First-principles data

r2SCAN gives ZrVCr (Imma) a reflectance at 450 nm of 57 %, a reflectance at 550 nm of 59 %, a reflectance at 633 nm of 65 % and a reflectance at 650 nm of 65 %.
r2SCAN predicts that YRh5SnP2 (P4/mmm) has a reflectance at 450 nm of 51 %, a reflectance at 550 nm of 66 %, a reflectance at 633 nm of 67 % and a reflectance at 650 nm of 67 %.
r2SCAN predicts that Zn5Ge (Cmmm) has a reflectance at 450 nm of 86 %, a reflectance at 550 nm of 84 %, a reflectance at 633 nm of 84 % and a reflectance at 650 nm of 84 %.
r2SCAN gives CaSi3 (I4/mmm) a reflectance at 450 nm of 55 %, a reflectance at 550 nm of 59 %, a reflectance at 633 nm of 62 % and a reflectance at 650 nm of 62 %.
r2SCAN predicts that Ti2IrZn5 (Pbam) has a reflectance at 450 nm of 47 %, a reflectance at 550 nm of 54 %, a reflectance at 633 nm of 57 % and a reflectance at 650 nm of 57 %.
r²SCAN+U gives infinite-layer LaNiO2 a reflectance at 450 nm of 23 %, a reflectance at 550 nm of 18 %, a reflectance at 633 nm of 18 % and a reflectance at 650 nm of 18 %.
r2SCAN gives Pd8InSn2 (C2/m) a reflectance at 450 nm of 51 %, a reflectance at 550 nm of 54 %, a reflectance at 633 nm of 57 % and a reflectance at 650 nm of 58 %.
r2SCAN predicts that SrLa3Al8 (P3m1) has a reflectance at 450 nm of 63 %, a reflectance at 550 nm of 62 %, a reflectance at 633 nm of 61 % and a reflectance at 650 nm of 61 %.
r2SCAN gives Cr2NiRu (I4/mmm) a reflectance at 450 nm of 59 %, a reflectance at 550 nm of 63 %, a reflectance at 633 nm of 60 % and a reflectance at 650 nm of 59 %.
r2SCAN gives Y2SeS (R-3m) a reflectance at 450 nm of 34 %, a reflectance at 550 nm of 62 %, a reflectance at 633 nm of 71 % and a reflectance at 650 nm of 72 %.
r2SCAN gives Ag6Ga5 (C2/m) a reflectance at 450 nm of 79 %, a reflectance at 550 nm of 81 %, a reflectance at 633 nm of 81 % and a reflectance at 650 nm of 81 %.
r2SCAN predicts that Ti2Cd (I4/mmm) has a reflectance at 450 nm of 56 %, a reflectance at 550 nm of 59 %, a reflectance at 633 nm of 57 % and a reflectance at 650 nm of 57 %.
r2SCAN predicts that Zr4PdC2 (Cmcm) has a reflectance at 450 nm of 39 %, a reflectance at 550 nm of 43 %, a reflectance at 633 nm of 46 % and a reflectance at 650 nm of 47 %.
r2SCAN gives CaCuZnGe2 (I-4m2) a reflectance at 450 nm of 48 %, a reflectance at 550 nm of 43 %, a reflectance at 633 nm of 43 % and a reflectance at 650 nm of 43 %.
r2SCAN gives Fe2NbSn (Fm-3m) a reflectance at 450 nm of 53 %, a reflectance at 550 nm of 47 %, a reflectance at 633 nm of 51 % and a reflectance at 650 nm of 52 %.
r2SCAN predicts that Mg7InSn2 (I4/mmm) has a reflectance at 450 nm of 69 %, a reflectance at 550 nm of 64 %, a reflectance at 633 nm of 60 % and a reflectance at 650 nm of 60 %.